Simulation summary

1. α-Al2O3, (Zn_Al–Hf_Al) defect complex, charge -1, spin 1/2, about C1 symmetry, nucleus: O with 3 Al at 1.82 to 1.94 Å and 1 Hf at 2.08 Å, 2.08 Å from the atom with the most spin: HSE06 hybrid DFT ¹⁷O HFC principal value A_ii (lowest in magnitude) 7.81 MHz, ¹⁷O principal hyperfine coupling constant (middle by magnitude) -8.11 MHz, largest-magnitude principal value of the ¹⁷O hyperfine tensor 8.83 MHz, core correction A_1c to the ¹⁷O Fermi-contact hyperfine coupling 2.60 MHz
2. monoclinic HfO2, (Ta_Hf–Mg_Hf) defect complex, charge -2, spin 1/2, about C1 symmetry, nucleus: O with 3 Hf at 2.11 to 2.26 Å and 1 Ta at 2.21 Å, 2.21 Å from the atom with the most spin: DD-PBE0 on HSE06 geometries isotropic ¹⁷O hyperfine constant A_iso 0.44 MHz, ¹⁷O dipolar hyperfine coupling T (A∥ = a_iso + 2T) -4.07 MHz, N↑ − N↓ in the atom's Voronoi cell 0.043 electrons
3. alpha-quartz SiO2 (P3221), As on Si's site next to C on O's site, in its lowest form at each charge: HSE06 hybrid DFT (remark: not checked against measurements) (0/-1) defect level above the top of the valence band 5.20 eV, ∂(ε(0/-1) − E_VBM)/∂P 48 meV/GPa, d[E_C − ε(0/-1)]/dP 57 meV/GPa
4. P on N's site beside a vacancy of N in free-standing monolayer h-BN: dielectric-dependent range-separated hybrid r2SCAN favored charge state with the Fermi energy at the gap centre 0.00 e, highest stable charge state 1 e, lowest stable charge state -1 e
5. surface reaction *HCl → *Cl + *H on the Mo(321) surface already carrying 7.2 chlorine atoms per nm², 1.11 nm² cell: optB88-vdW//rev-vdW-DF2 (remark: not checked against measurements) ΔE_r (each adsorbed species calculated separately) -1.93 eV
6. α-GaN, (Sc_Ga–Fe_Ga) defect complex, charge +1, spin 2, about C1 symmetry, nucleus: Ga with 4 N at 1.92 to 1.97 Å, 3.24 Å from the atom with the most spin: r2SCAN on HSE06 geometries (remark: the isotropic part lacks core polarization; in a test radical the isotropic part was over 25% off the all-electron value) ⁶⁹Ga isotropic hyperfine coupling 16.9 MHz, anisotropic part (A∥ − a_iso)/2 of the ⁶⁹Ga hyperfine interaction 1.86 MHz
7. cubic In2O3, point defect Te_O, net spin 1 μB at charge +5 and 0 μB at charge +4: HSE06 hybrid DFT (remark: one charge is never the lowest (negative U); it has rearranged away from the named sites; an unsure charge correction; such values missed their lab check) luminescence band width at 0 K for capture of an electron by the defect with charge +5 0.45 eV
8. amorphous Ga-Zn-O with Ga:Zn = 2:1, O atom (neighbours Ga at 1.83 Å (which has 4 O), Ga at 1.85 Å (4 O), Zn at 1.98 Å (4 O)), defect-free, quenched sample 6, 1 eV broadening, energy scale calibrated to ZnO's measured peak: r2SCAN with a full core hole (remark: not checked against measurements; a learned potential made the glass) σ_peak (O K-edge absorption, 1st of 3 peaks) 1.15 Mb, oxygen K-edge photoabsorption cross section at peak 2 of 3 0.65 Mb, photoabsorption cross-section σ at the 3rd of 3 O K-edge peaks 0.48 Mb
9. amorphous Ga-Zn-O with Ga:Zn = 1:1, O atom (bonded to 1 Ga and 2 Zn; 3.34 Å from the defect) at interstitial H (charge -1; as H on metal; nearest metals Ga at 1.5 Å, Zn at 2.8 Å, Zn at 2.9 Å, Ga at 3.1 Å and Ga at 3.2 Å): HSE06 on r2SCAN geometries (remark: such values missed their lab check; a learned potential made the glass; usually not the lowest form at this charge; the sign means little, as η is near 1) ¹⁷O quadrupolar coupling constant C_Q 4.06 MHz
10. reaction 12/5 Ti5Si3(s) + Ti(CH3)Cl3(g) → 9/5 Ti5Si4(s) + 3/2 TiCl2(s) + 3/2 TiH2(s) + TiC(s): optB88-vdW//rev-vdW-DF2 (remark: this method missed its lab check, putting depositions too far uphill) reaction energy (electronic) -3.82 eV, reaction free energy at 200 °C with each gas at 1 bar -2.49 eV, reaction free energy at 300 °C with each gas at 1 bar -2.19 eV, reaction free energy at 400 °C with each gas at 1 bar -1.90 eV
11. SiH2Cl adsorbed on Si-terminated tetragonal MoSi2(112) precovered with 2.4 (CH3)3CN per nm², 1.65 nm² cell: r2SCAN+rVV10//rev-vdW-DF2 (remark: the same calculation in rev-vdW-DF2 missed its lab check on clean surfaces; an adsorbed state may be short-lived; the clean surface's cell may differ in width) adsorption energy relative to that on the clean surface (positive = destabilized) 0.31 eV
12. β-Si3N4(0001) with 6.0 F and 6.0 NH per nm², etch step (*N)SiF3 + H2O(g) → *NH + SiF3(OH)(g) (H2O breaking the last Si-N back bond; once the site has reacted with 2 HF), 1.50 nm² cell: HSE06-D3(BJ)//r2SCAN+rVV10 with a ωB97M-V cluster correction (remark: not checked against measurements) adsorption energy ΔE_ads of the unreacted species (more negative = more strongly bound) -0.44 eV, relative energy of the separated products (separated reactants = 0) -0.42 eV, ΔE_rxn from isolated reactants to adsorbed products (before desorption) -0.71 eV, desorption energy E_des of the volatile product 0.29 eV
13. SiH2I2* → SiH2I* + I* on NiSi(111), Ni/Si termination, 1.9 OCH(CH3)CH2NMe2 per nm² precoverage, 1.54 nm² cell, dmap: 1-dimethylamino-2-propoxide: optB88-vdW//rev-vdW-DF2 (remark: the same calculation in rev-vdW-DF2 missed its lab check on clean surfaces' barriers; the layer has a lower arrangement that the search missed) energy barrier for the surface reaction from the adsorbed initial state 0.21 eV, reverse reaction barrier with respect to separately adsorbed products 1.76 eV, apparent activation barrier, referenced to the gas-phase reactant -0.82 eV
14. bare Al(111), ordered monolayer of the phosphonic acid C4H11O3P (R-PO(OH)2 → RPO3H* + ½ H2, R = butyl), 4.15 molecules per nm², 2 per cell: optB88-vdW on rev-vdW-DF2 geometries (remark: not checked against measurements; a thicker slab binds a little more weakly) energy change per molecule on reaction of the gas with the uncoated surface (negative if energy is released) -3.08 eV
15. amorphous In-Ga-Zn oxide (In:Ga:Zn = 2:3:1), Zn atom (bonded to 4 O at 1.92 to 2.08 Å), defect-free, quenched sample 6: r2SCAN with semicore states (remark: such values missed their lab check; a learned potential made the glass) C_Q(⁶⁷Zn) 22.8 MHz
16. diamond cubic Si (Fd-3m, No. 227), (Cu_i–Sn_Si) defect complex, net spin 0 μB at charge +1 and 1 μB at charge 0: HSE06 + one-dimensional multiphonon theory (remark: depends on the cell's size; from an extrapolated curve; other routes probably dominate; such values missed their lab check badly, and real capture can be far faster) electron-capture cross section of the +1 charge state at room temperature, direct multiphonon process 8.5e-15 cm², electron-capture cross section of the +1 charge state at 150 K, direct multiphonon process 1.1e-14 cm², electron-capture cross section of the +1 charge state at 450 K, direct multiphonon process 8.1e-15 cm², direct multiphonon electron capture coefficient at room temperature for the defect in charge state +1 1.8e-07 cm³/s, activation energy of the electron capture cross-section near 300 K, charge state +1 -0.01 eV
17. W on Hf's site near the interface of amorphous HfO2 on monolayer WSe2, 5.9 Å into the amorphous HfO2 from interface 1, at a site bonded to 7 O: TASK (remark: one site in one model; not converged with the cell's size; the same calculation in HSE06 missed its lab check) defect effective U parameter centered on charge state 0 1.80 eV
18. reaction Hf(NH2)Cp2Cl2* → HfCp2(NH)Cl2* + H* on Hf/N-terminated HfN(100): harmonic transition-state theory on rev-vdW-DF2 (remark: this method missed its lab check on barriers; an adsorbate's ring lies on the surface, and has nearly left its metal) log10(k_1/s⁻¹), forward step, T = 200 °C 4.5, log10(k_1/s⁻¹), forward step, T = 300 °C 5.9, log10(k_1/s⁻¹), forward step, T = 400 °C 6.9
19. 4H-SiC, (Sc_Si–B_Si) defect complex, 4H polytype, charge -1, spin 1/2, on the hexagonal site of Si and the quasi-cubic site of Si, about Cs symmetry, nucleus: Si with 4 C at 1.87 to 1.90 Å, 1.88 Å from the atom with the most spin, mean of 2 alike: HSE06 hybrid DFT (remark: the isotropic part lacks core polarization) eigenvalue of A(²⁹Si) closest to zero 29.6 MHz, middle principal silicon-29 HFC value by magnitude 30.1 MHz, ²⁹Si A-tensor eigenvalue of greatest magnitude 30.9 MHz
20. reaction SiF3(Si(GeH3)(SiH3)2) + H2O → SiF3(OH) + SiH(GeH3)(SiH3)2 in aqueous solution, undissociated molecules at 1 mol/L in pure water, no explicit solvent: DLPNO-CCSD(T)/CBS//B3LYP-D4 plus ωB97M-V/SMD solvation (remark: checked against only a few measurements) reaction free energy at 25 °C -105.8 kJ mol⁻¹
21. reaction Ti(N(CH3)2)2Cl2(g) + 2 SiHCl3(g) + 2 H2(g) → TiSi2(s) + 2 CH3NCH2(g) + 8 HCl(g): rev-vdW-DF2 (remark: this method missed its lab check, putting depositions too far uphill) reaction energy (electronic) 8.93 eV, reaction free energy at 200 °C with each gas at 1 bar 5.28 eV, reaction free energy at 300 °C with each gas at 1 bar 4.60 eV, reaction free energy at 400 °C with each gas at 1 bar 3.92 eV
22. Zn grain-boundary diffusion in fcc Rh along the Σ5 (310)[001] symmetric tilt boundary: RPBE (remark: the same calculation in r2SCAN missed its lab check; may depend on the cell's width) Q = E_f + E_m along [1-30] (E_f = 0 if no defect must form) 1.29 eV, activation energy in the easiest direction minus the bulk value -1.96 eV, activation energy in the easiest direction minus the bulk value, plus the segregation energy -2.10 eV
23. wurtzite AlN (P63mc), Hf on Al's site next to Hf on Al's site, charge +1, spin 1/2, about Cs symmetry, nucleus: Al with 4 N at 1.88 to 1.90 Å, 5.34 Å from the atom with the most spin: DD-PBE0 on HSE06 geometries (remark: the isotropic part lacks core polarization) isotropic ²⁷Al HFCC 12.2 MHz, b(²⁷Al) = (A_∥ − A_iso)/2 0.76 MHz
24. P diffusion along the (21-31) twin boundary in hcp Ru: r2SCAN meta-GGA (remark: this method missed its lab check; may depend on the cell's width) migration energy of the substitutional phosphorus–ruthenium vacancy complex along [-12-1-3] 1.65 eV, migration barrier of the pair of substitutional P and a vacancy on Ru sites (in the plane, perpendicular to [-12-1-3]) 1.92 eV
25. H/Ge(111) at a coverage of one H on every top-layer Ge atom, etch step (*Ge)SiF3 → *GeF + SiF2(g) (SiF2 leaving), 1.25 nm² cell: rev-vdW-DF2//r2SCAN+rVV10 (remark: r2SCAN+rVV10 missed its lab check on desorption) reaction energy for infinitely separated products 2.68 eV, desorption energy E_des of the volatile product 0.33 eV
26. monoclinic ZrO2 (P21/c), N on O's site next to N on O's site, in its lowest form at each charge: r2SCAN meta-GGA (remark: the spin is unsure; its two charges lie on unlike sites or axes; not checked against measurements) (+3/+2) defect level above the top of the valence band 1.58 eV, ∂(ε(+3/+2) − E_VBM)/∂P 5 meV/GPa, d[E_C − ε(+3/+2)]/dP -5 meV/GPa
27. gas-phase conversion of Sc(OH)Cl2 to Sc(OH)2Cl via protonolysis by H2O with release of HCl: ωB97X-D3(BJ) d(Sc–O) of the new bond in the first product 1.85 angstrom, MBO of the newly formed Sc–O bond in product 1 0.97, Hirshfeld partial charge on the Sc atom of the first product 0.81 e, newly formed H–Cl bond distance in product 2 1.28 angstrom, MBO of the newly formed H–Cl bond in product 2 0.99
28. zinc-blende Si0.5Ge0.5 (F-43m, No. 216), (H_i–Vac_Ge) defect complex, an ordered alloy, net spin 0 μB at charge -1 and 1 μB at charge -2: r2SCAN meta-GGA (remark: the same atoms are lower as another defect; the spin is unsure; from an extrapolated curve; such barriers missed their lab check, and real ones can be far lower) E_b,p (classical, CC diagram, q = -2 before capture) 0.70 eV
29. bare W(110), Al atom (bonded to 3 C, and to 3 W of the surface) of intact adsorbed AlEt3, coverage 0.88 per nm²: PBEsol ΔSCF on r2SCAN+rVV10 geometries (remark: not checked against measurements; at best metastable, as a reacted form is lower) core-level Al 2p3/2 binding-energy shift (relative to Al bonded to 3 C in gaseous AlEt3, after adding the adsorbate-free surface's work function) -1.60 eV
30. OH⁻-mediated Si–Ge bond scission in the SiGe model cluster Si(GeH3)(OH)2-GeH3 in water, 1 further explicit water, etchant at 1 mol/L, associative path: ωB97M-V/SMD//B3LYP-D4 (remark: this method missed its lab check; with so few waters the barrier may be far off; ωB97M-V's barriers for Ge and SiGe are far above those from measured etch rates) Gibbs free energy of activation ΔG‡ at 25 °C for the greatest climb from the reactants or any previously reached minimum 51.7 kJ mol⁻¹, base-10 logarithm of the per-bond Eyring rate in s⁻¹ at 25 °C and an etchant concentration of 1 mol L⁻¹ 3.7, per-bond log_10(k_TST/L mol⁻¹ s⁻¹) at 25 °C in the dilute limit 8.8
31. otherwise clean GaAs(001)-β2(2×4), reaction PH3(g) + CH3* → PH2* + CH4(g) (exchange with a surface group; the molecule's H atom bonds to the surface group's C atom, and the rest of the molecule stays on the surface) at a surface Ga atom at the trench's edge, a neighbouring As bears H, 2.55 nm² cell: r2SCAN+rVV10 zero-point energy correction to the transition-state energy relative to the separated reactants -0.01 eV
32. aqueous cleavage of the Si-Si bond of SiF-Si at a corner of a ten-atom cage cut from silicon and capped with H, as on a (111) face (a cluster model of silicon) by acid hydrolysis with H3O⁺, 3 further explicit waters, etchant at 1 mol/L, associative path: LC-ωPBE-D3(BJ)/SMD//B3LYP-D4 (remark: this method missed its lab check; probably too high, as the hydronium must stay beside the bond) Gibbs free energy difference ΔG at 25 °C of transition state 1 (Si-O formation accompanied by H transfer) with respect to the sum of the isolated reactants 125.1 kJ mol⁻¹, free energy of intermediate 1 (adduct) at 25 °C with respect to the separated reactants 119.6 kJ mol⁻¹, Gibbs energy of the 2nd intermediate with respect to the infinitely separated reactants at 25 °C (bond ruptured, new group attached to the centre) 183.5 kJ mol⁻¹, G(product complex) − G(separated reactants) at 25 °C -19.8 kJ mol⁻¹